DFT results

MoCu3S4 (P-43m), on the lattice of MoCu3Se4 / PET-OMat-S (machine-learned potential) / bulk modulus 24 GPa
CoPd3 (P4/nmm) / PET-OMat-S (machine-learned potential) / volume 14.3 Å³ per atom
trigonal Cd₄S₂SeTe (#156) / LDA / volume 27.3 Å³ per atom
tetragonal TaCo₃Si₅ (tantalum cobalt silicide) (#119) / HSE06 / formation energy -0.31 eV per atom